Computed values

Compound, Space group, Theory, Result
Zn₂Sn₂GeO₈, "C2/m, monoclinic", DFT-LDA, harmonic average of the effective mass of holes over crystal directions 2.453 m_0
CuFeBr₂I₂, "P1, triclinic", HSE03, harmonic average of the effective mass of holes over crystal directions 2.229 m_0; maximum spin magnetic moment on a single atom 3.918 Bohr magnetons
Y₃ScBi₄O₁₂, "Pm, monoclinic", r2SCAN meta-GGA, harmonic average of the effective mass of holes over crystal directions 1.416 m_0
InAl₂N₃, "Amm2, orthorhombic", r2SCAN meta-GGA, harmonic average of the effective mass of holes over crystal directions 0.809 m_0